Computed values

Q: What does PBEsol on HSE06 geometries give for platinum in an interstitial position in wurtzite GaN (charge +3, spin 1/2, about C1 symmetry, nucleus: Ga with 4 N at 1.82 to 2.08 Å and 1 Pt at 2.40 Å, 2.4 Å from the atom with the most spin) (remark: this charge is never the stable one)?
A: The ⁶⁹Ga quadrupolar coupling constant CQ is -58.5 MHz and the ∫(ρ↑ − ρ↓) dV over the atom's Voronoi cell is -0.002 electrons.

Task: estimate the PBEsol on HSE06 geometries result for the titanium–germanium complex (Ti_Ga–Ge_Ga) in beta-Ga2O3 (charge +1, spin 1/2, on the Ga site with 4 O at a mean 1.84 Å and the Ga site with 6 O at a mean 2.00 Å, about C1 symmetry, nucleus: Ga with 4 O at 1.83 to 1.87 Å, 3.43 Å from the atom with the most spin).
Answer: ⁶⁹Ga quadrupolar coupling constant CQ 15.3 MHz and ∫(ρ↑ − ρ↓) dV over the atom's Voronoi cell 0.001 electrons